DFT results

When an O atom (neighbours Zn at 1.99 Å (which has 4 O), In at 2.10 Å (5 O), In at 2.15 Å (5 O)) in amorphous oxide of In and Zn in the atomic ratio 2:1 (defect-free, melt-quenched sample 1) is calculated with HSE06 ΔSCF on r2SCAN geometries (remark: not checked against measurements; a learned potential made the glass), the O 1s XPS binding energy shift vs. the mean over O atoms in the defect-free film is -0.03 eV. When an O atom (bonded to 2 Si at 1.64 Å with an angle of 129°; 3.0 Å from the defect's centre; 1.5 Å into the amorphous SiO2 from the Si/SiO2 interface at the channel's upper face) at a Si dangling bond (backed by three Si, a centre of the Pb family) (charge 0; spin moment 1 μB; 0.9 Å into the Si from the Si/SiO2 interface at the channel's upper face) in a stack of HfO2/SiO2 bilayer on (110) silicon is calculated with HSE06 ΔSCF (remark: atoms' shifts narrowly missed their lab check; one small model of the interface; the mean of any spin-split line), the ΔE_B(O 1s) relative to the average inside the defect-free amorphous SiO2 on the upper channel surface is -0.49 eV. When an O atom (neighbours Ga at 1.82 Å (which has 4 O), In at 2.06 Å (5 O), In at 2.22 Å (6 O)) in amorphous oxide of In and Ga in the atomic ratio 3:1 (defect-free, melt-quenched sample 4) is calculated with LAK ΔSCF on r2SCAN geometries (remark: not checked against measurements; a learned potential made the glass), the O 1s XPS binding energy shift vs. the mean over O atoms in the defect-free film is 0.35 eV. When an O atom (bonded to 2 Si at 1.61 to 1.68 Å with an angle of 131°; 3.1 Å from the defect's centre; 1.5 Å into the amorphous SiO2 from the interface) at a Si dangling bond (backed by three Si, a centre of the Pb family) (charge -1; 0.7 Å into the Si from the interface) in a stack of Si(001)–SiO2 interface model 3 is calculated with HSE06 ΔSCF (remark: atoms' shifts narrowly missed their lab check; one small model of the interface), the O 1s binding energy shift with respect to the same atom without the defect is -0.71 eV. We ran r2SCAN ΔSCF on the O atom (of those within 4 Å) whose 1s level changes most at interstitial H (charge -1) in non-crystalline In–Ga–Zn oxide with [In]:[Ga]:[Zn] = 10:1:1 (remark: not checked against measurements; a learned potential made the glass; without the cell's charged background, about 0.2 eV higher per unit of positive charge; some sites include a lasting rearrangement of the glass; most sites probably have a lower form) and found that its mean O 1s core-level binding-energy shift over 15 sites (relative to the O mean in the defect-free film) is -0.12 eV, its lowest O 1s core-level shift among 15 sites, relative to the mean O 1s binding energy of the defect-free film is -0.83 eV, its E_b(O 1s, highest of 15 sites) − E_b(O 1s, defect-free film mean) is 0.77 eV, its O 1s XPS binding-energy shift from the element's average in the defect-free film (mean over the 6 sites 3-fold coordinated by In) is -0.54 eV, its chemical shift of the O 1s binding energy with respect to its average in the defect-free film, averaged over the 4 O atoms bound to 3 In and 1 Ga is 0.21 eV and its O 1s XPS binding-energy shift from the element's average in the defect-free film (mean over the 3 sites 4-fold coordinated by In) is 0.22 eV. When an O atom (in C4H8O; bonded to C, and to Si of the surface) of reacted butanal (turned into C5H11O (with CH3 from the slab, on Si)) on trimethylsilylated α-cristobalite SiO2(101) (2.4 OSiMe3/nm², 2.4 OH/nm²) (adsorption density 0.61 nm⁻²) is calculated with PBEsol ΔSCF on r2SCAN+rVV10 geometries (remark: not checked against measurements; one of several forms of this termination; other products may be lower), the core-level O 1s binding-energy shift (relative to O bonded to C in gaseous butanal) is -1.73 eV. We ran LAK ΔSCF on r2SCAN geometries on an O atom (neighbours Ga at 1.85 Å (which has 4 O), Ga at 2.04 Å (5 O), Ga at 2.19 Å (5 O), In at 2.19 Å (7 O)) in a-InGaZnO4 cooled at a rate of 3 × 10¹² K/s (defect-free, melt-quenched sample 7) (remark: not checked against measurements; a learned potential made the glass) and found that its O 1s XPS binding energy shift vs. the mean over O atoms in the defect-free film is -0.22 eV. We ran PBEsol ΔSCF on r2SCAN geometries on F_O-v_O in monoclinic HfO2 [P21/c, monoclinic] (charge -1, on the O site with 4 Hf at 2.14 to 2.25 Å and the O site with 3 Hf at 2.04 to 2.14 Å, atom: O with 3 Hf at 2.04 to 2.13 Å, 3.5 Å from the defect) (remark: such values missed their lab check) and found that its O 1s binding energy shift with respect to the corresponding site in the pristine bulk is -0.48 eV and its O 1s core-level shift with respect to the site-averaged pristine bulk value is -0.72 eV. When an O atom (bonded to H and C) of intact adsorbed acetic acid on bare Rh(111) (coverage 1.01 per nm²) is calculated with RPBE ΔSCF on r2SCAN+rVV10 geometries (remark: not checked against measurements), the oxygen 1s binding energy plus the work function of the adsorbate-free surface, relative to the 1s binding energy of oxygen bonded to hydrogen and carbon in AcOH vapor is -2.01 eV. When an O atom (bonded to 1 H at 1.03 Å and 1 Si at 1.58 Å with an angle of 126°; bonded to the added H; 1.5 Å into the amorphous SiO2 from the interface at the C face (000-1) of 4H-SiC) at interstitial H (charge -1; 0.7 Å into the amorphous SiO2 from the interface at the C face (000-1) of 4H-SiC) in a stack of 4H-SiC substrate with its polar faces covered by nitrided SiO2 is calculated with HSE06 ΔSCF (remark: atoms' shifts narrowly missed their lab check; one small model of the interface; the H stays a proton, with its electrons on the stack's own atoms), the O 1s binding energy shift with respect to the same atom without the defect is -1.74 eV. When an O atom (bonded to 2 Hf at 2.03 to 2.07 Å and 1 La at 2.27 Å; bonded to the added La; 2.0 Å into the monoclinic HfO2 from the interface) at an O vacancy with 2 La in place of 2 Hf beside it (charge -2; 1.0 Å into the monoclinic HfO2 from the interface) in a stack of monoclinic HfO2(001) film on an amorphous SiO2 substrate is calculated with HSE06 ΔSCF (remark: atoms' shifts narrowly missed their lab check; one small model of the interface; includes a wider rearrangement of the stack), the O 1s binding energy shift with respect to the same atom without the defect is -0.67 eV. We ran r2SCAN ΔSCF on an O atom (neighbours Zn at 1.91 Å (which has 4 O), Ga at 2.00 Å (5 O), Zn at 2.06 Å (5 O), In at 2.18 Å (5 O); 2.69 Å from the defect) at interstitial H (charge -1; as H on metal; nearest metals In at 1.9 Å, In at 1.9 Å, Zn at 3.0 Å, Ga at 3.3 Å and In at 3.4 Å) in non-crystalline In–Ga–Zn oxide with [In]:[Ga]:[Zn] = 2:2:1 (remark: not checked against measurements; a learned potential made the glass; usually not the lowest form at this charge; without the cell's charged background, about 0.2 eV higher per unit of positive charge) and found that its O 1s XPS binding energy shift vs. the mean over O atoms in the defect-free film is -0.26 eV.